DFT results

the reaction Mo((CH3)3CN)2(N(CH3)2)* → Mo((CH3)3CN)(N(CH3)2)* + (CH3)3CN* on Si-terminated Mo5Si3(110) was studied in harmonic transition-state theory on optB88-vdW//rev-vdW-DF2 (remark: the same calculation in rev-vdW-DF2 missed its lab check on barriers; a ligand is bound by another atom than usual), where its log₁₀(k_−1/s⁻¹), reverse step, per site with θ = 1 for each reacting adsorbate, T = 300 °C equals -1.0. Within DFT (r2SCAN), a Ga atom (bonded to 4 O; to 5 O without the defect; 2.37 Å from the defect) at an O vacancy with one H 3.9 Å away (charge +1; as H on metal; the missing O was bonded to 3 Ga; the metals nearest to the vacant site are Ga at 1.8 Å, Ga at 2.1 Å, Ga at 2.4 Å, Ga at 2.9 Å and Ga at 3.2 Å) in amorphous ternary oxide containing gallium and zinc in a mole ratio of 5 to 1 (remark: not checked against measurements; a learned potential made the glass; without the cell's charged background, about 0.2 eV higher per unit of positive charge; with the core hole its sign may differ) is found to have a Ga 1s XPS binding energy shift (initial-state approximation) referenced to the mean of all Ga sites in the defect-free film of 0.76 eV and a Ga 1s binding energy shift without final-state effects, relative to the same atom in the absence of the defect of 0.50 eV. Within RPBE, Ta_3 supported on the 0.5 ML (2×1) phase of O chemisorbed in the threefold hollows of Mo(110) (putative ground state, reactive adsorption included) (remark: the same calculation in r2SCAN+rVV10 missed its lab check; it reacts with the surface, and a lower structure may well be missing) is found to have a −E_form per atom of the adsorbed cluster, relative to isolated adatoms (positive = stable) of 1.33 eV, a formation energy per atom relative to the bulk metal of -0.04 eV and an average binding energy per atom of the supported cluster, free-atom reference (positive = bound) of 7.52 eV. P replacing C adjacent to Mg replacing Si in 4H-silicon carbide (4H polytype, charge +2, spin 3/2, on the quasi-cubic site of C and the quasi-cubic site of Si, about C3v symmetry, nucleus: Si with 4 C at 1.85 to 1.88 Å, 1.85 Å from the atom with the most spin, mean of 6 alike) was studied in r²SCAN on HSE06 geometries (remark: the isotropic part lacks core polarization), where its isotropic hyperfine interaction with the ²⁹Si nucleus equals 9.61 MHz and its anisotropic ²⁹Si hyperfine constant b (A∥ = a + 2b) equals -0.23 MHz. Within HSE06 on r²SCAN geometries, a Ga atom (bonded to 4 O; 3.97 Å from the defect) at an O vacancy holding one H (charge -1; as H on metal; the missing O was bonded to 4 Zn; nearest metals Zn at 1.8 Å, Zn at 1.8 Å, Zn at 2.0 Å, Zn at 2.2 Å and Ga at 3.1 Å) in amorphous ternary oxide containing gallium and zinc in a mole ratio of 1 to 2 (remark: such values missed their lab check; a learned potential made the glass; it may ionize in a larger cell; metals trap two of the electrons, and in HSE06 such forms are almost never as stable as charge +1) is found to have a ⁷¹Ga quadrupole coupling C_Q (eQV_zz/h) of 13.5 MHz. The etch step (*Si)2(*SiH)Si• + CHF3(g) → (*Si)2(*SiH)SiF + CHF2(g) (the dangling bond taking F from CHF3) on Si(100)-(2×1), with one H on each dimer atom (1.18 nm² cell) was studied in r²SCAN+rVV10, where its zero-point energy correction to the barrier relative to the adsorbed reactant equals -0.08 eV, its ΔE_ZPE of the transition state vs. separated reactants equals -0.07 eV, its ΔZPE for reactant adsorption equals 0.02 eV and its ZPE contribution to the overall reaction energy (reactants and products both separated) equals -0.09 eV. The recoil ejection of SiH2 from the surface of dimerized Si₀.₅Ge₀.₅(100) (2×1) precovered with one H per dimer atom and loaded with an additional 2.4 HF per nm² (single trajectory, recoil energy 5.216 eV, whole SiH₂ group kicked along the outward surface normal, 2 Si–Ge bonds to the surface, group's Si atom 2.95 Å below the topmost atom, 1.22 nm² cell, 0 K) was studied in r²SCAN molecular dynamics, where its maximum magnitude of the restoring force acting on the outgoing SiH₂ equals 3.38 eV/Å, its SiH₂ displacement along the outward normal at peak force equals 0.93 Å, its ejection angle from the surface normal as the SiH₂ clears the surface equals 21 °, its E_trans,∥(SiH₂) on clearing the surface equals 0.03 eV, its ro-vibrational KE of SiH₂ upon detachment from the surface equals 0.01 eV and its E_kin of the slab at the instant the ejected SiH₂ clears the surface equals 0.30 eV. Within RPBE//rev-vdW-DF2, loss of one H atom from adsorbed C₂H₅ to the surface, forming C₂H₄* and H*, on Al-terminated Ni₂Al₃(101̄1) is found to have an energy barrier for the surface reaction from the adsorbed initial state of 1.29 eV. an additional Cl atom in a-Ta₄N (in one cell, at the highest saddle of the easiest endless path, with nearby atoms Ta 2.30, Ta 2.30, Ta 2.41, Ta 2.51, Ta 2.79, Ta 2.80 Å away, without zero-point energy) was studied in DFT (r2SCAN) (remark: not checked against measurements; a most stable site has a host atom moved to another place, and a lower one may have been missed; for H in metallic glasses such barriers are mostly above the measured ones; a learned potential made the glass), where its diffusion activation energy ED equals 3.72 eV. A Zn atom (bonded to 4 O at 1.93 to 2.03 Å) in amorphous ternary oxide containing gallium and zinc in a mole ratio of 2 to 1 (defect-free, melt-quenched sample 4) was studied in DFT (r2SCAN) (remark: such values missed their lab check; a learned potential made the glass), where its ⁶⁷Zn C_Q equals -14.6 MHz and its asymmetry ηQ of the quadrupole coupling tensor equals 0.82. Within r²SCAN+rVV10, a Cl atom (in BCl2; bonded to B, and to Zr of the surface; one of 2 alike) of the adsorbed product of the step O-H* + BCl3 → O-BCl2* + HCl on hydroxylated m-ZrO₂(1̄11) at a bridging OH coverage of 4.5 nm⁻² (adsorption density 0.75 nm⁻²) (remark: the product may have lower forms) is found to have a bonded Cl–B distance of 2.04 Å, a Cl(adsorbate)-Zr(surface) bond distance of 2.69 Å and a height relative to the topmost heavy atom of the surface before adsorption of 1.2 Å. Within RPBE//rev-vdW-DF2, the reaction CH3* → CH2* + H* on Si-terminated Mo3Si(110) precovered with 7.4 CH3 per nm² (1.35 nm² surface supercell) (remark: not checked against measurements; the layer rearranges into a lower form than its reference; the layer has a lower arrangement that the search missed) is found to have a reaction energy with each species adsorbed separately of 0.41 eV. Within rev-vdW-DF2, the band of the umbrella of CH3 bonded to N (mixed with the antisymmetric deformation of CH3 bonded to Si; 2 modes per cell) at the reacting site after the step SiMe3* → SiMe2* + Me* (earlier: SiMe3(NMe2) dissociates at its bond to NMe2) on adsorbate-free Ir(111) (1.0 nm² supercell) (remark: such values missed their lab check in r2SCAN+rVV10; the product may have lower forms) is found to have an intensity-weighted harmonic frequency ΣI_iω_i/ΣI_i of 1397 cm-1. A vacancy on the O sublattice adjacent to F replacing O in low quartz (silicon dioxide) (total magnetization (μB): 1 for q = 0, 0 for q = -1, metastable minimum for q = -1) was studied in DFT (r2SCAN) (remark: such values missed their lab check), where its FWHM at 0 K of the luminescence from hole capture by a centre of charge -1 equals 0.66 eV. Within optB88-vdW//rev-vdW-DF2, WF on Si-terminated tetragonal WSi₂(112) with 9.6 preadsorbed F atoms per nm² (1.24 nm² surface supercell) (remark: the same calculation in rev-vdW-DF2 missed its lab check on clean surfaces; the surface itself rearranges; may include a further rebuilding of the surface) is found to have a formation energy referenced to solid W and gas-phase HF and H₂ of 0.10 eV and a ΔE_ads relative to the clean surface (positive = weaker adsorption) of 0.98 eV. A surface Al atom (bonded to 3 Al, and to O, C and W of the adsorbate; 0.9 Å above the adsorbate-free surface's top heavy atom) beside reacted W(CO)6 (split into C6O5W (on Al) and O (on Al)) on adsorbate-free Al(111) (adsorption density 0.91 nm⁻²) was studied in RPBE ΔSCF on r²SCAN+rVV10 geometries (remark: its lab check passed, but had no case like this; other products may be lower), where its Al 2p3/2 binding energy (referenced to the Fermi level, calibrated to one measured line) equals 72.99 eV and its Al 2p3/2 binding energy shift relative to the substrate peak equals 0.34 eV. Within DFT (r2SCAN), V_Si near the interface of a pseudomorphic Si₀.₇₅Ge₀.₂₅ epilayer on Si(001) (depth in Si = 3.4 Å, relative to interface 1) (remark: one site in one model; one charge is only metastable; a nearby site is lower; a lower state of another sort isn't counted; the same calculation in HSE06 missed its lab check) is found to have a trap energy ET − EV for the +1/0 transition, with respect to the Si₀.₇₅Ge₀.₂₅ valence band of -0.16 eV. Within RPBE ΔSCF on r²SCAN+rVV10 geometries, a surface Cu atom (bonded to 9 Cu, and to C of the adsorbate; 0.2 Å above the adsorbate-free surface's top heavy atom; one of 2 alike) beside intact adsorbed RuCpEt(CO)2 on adsorbate-free Cu(111) (adsorption density 1.14 nm⁻²) (remark: its lab check passed, but had no case like this) is found to have a Cu 2p3/2 binding energy (referenced to the Fermi level, calibrated to one measured line) of 933.23 eV and a Cu 2p3/2 binding energy shift relative to the substrate peak of 0.42 eV. one H atom on free-standing monolayer h-BN with a Stone-Wales defect (the relaxed defect's two sides differ, and one is called the upper) was studied in transition-state theory on RPBE-D3(0) on r²SCAN+rVV10 geometries (remark: not checked against measurements; the atom heals the defect; the atom probably desorbs more easily than it passes; rough, by a factor of ten or more; no tunnelling), where its log10 of the escape rate through the sheet in s⁻¹ from where it lands coming from above, T = 25 °C equals -11.3 and its log10 of the escape rate through the sheet in s⁻¹ from where it lands coming from above, T = 400 °C equals 2.4. Within ωB97M-V/SMD//B3LYP-D4, the cleavage of the Ta–O bond by H₂O₂ (O–O bond retained) in water for the TaO(OH)₂-OTaO(OH)₂ cluster model of Ta₂O₅ (explicit solvation by 3 further H2O, 1 mol dm⁻³ etchant, mechanism in which the metal first coordinates the new ligand) (remark: this method missed its lab check; includes the metal's uptake of water; the metal may hold too few waters; forms with a further bridge, which can be much lower, were left out) is found to have a relative Gibbs energy of intermediate 1 (bond intact, new group other than H2O on the metal center, 25 °C, separated reactants = 0) of -88.6 kJ/mol, a ΔG of the second intermediate vs. separated reactants (bond intact, new ligand other than H2O on the metal, 25 °C) of -90.4 kJ/mol and a TS3 Gibbs energy vs. free reactants (2 H transfers, 25 °C) of -50.5 kJ/mol. A vacancy on the O sublattice adjacent to Mg replacing Ti in antiferrodistortive STO (charge +1, spin 1/2, on the O site with 4 Sr and 2 Ti at a mean 2.49 Å, about C1 symmetry, nucleus: Ti with 5 O at 1.76 to 1.95 Å, 1.94 Å from the atom with the most spin) was studied in PBEsol on HSE06 geometries (remark: this charge is never the stable one; some of the distortion may be the host's own), where its isotropic HFCC of titanium-47 equals 3.86 MHz, its axial component of the ⁴⁷Ti hyperfine tensor, (A∥ − a_iso)/2 equals 0.08 MHz, its ⁴⁷Ti QCC equals 41.6 MHz and its net spin within the atom's Voronoi cell equals -0.027 electrons. Ru on Zn's site in wurtzite ZnO [P63mc] (net spin 1 μB at charge +3 and 0 μB at charge +2) was studied in HISS (remark: such values missed their lab check), where its emission linewidth at 0 K for electron capture by the +3 charge state equals 0.47 eV. Within DFT (LDA), Ruddlesden-Popper Ca4Hf3O10 ((001) film at +2% biaxial strain, space group P21/c, the ideal Ruddlesden-Popper cell's axes a ≤ b, single domain at 0 K and fixed strain) (remark: not checked against measurements; the Ruddlesden-Popper cell can't hold tilts that may lower it) is found to have a smallest eigenvalue of the static dielectric tensor of 20.1, a second-largest eigenvalue of the total (electronic + ionic) dielectric tensor of 27.7 and a static dielectric constant κ along the highest-permittivity principal axis of 28.7. Within transition-state theory with Eckart tunneling on PBE0-D3(BJ)//ωB97X-D3(BJ), the gas-phase protolysis WO(NH2)3F + NH3 → WO(NH2)4 + HF (remark: the same calculation in ωB97M-V missed its lab check on rates) is found to have a log10 k_HPL at 100 °C (k in cm³/molecule/s) of -24.7, a log10 k_HPL at 200 °C (k in cm³/molecule/s) of -21.5, a log10 k_HPL at 300 °C (k in cm³/molecule/s) of -19.7 and a log10 k_HPL at 400 °C (k in cm³/molecule/s) of -18.6.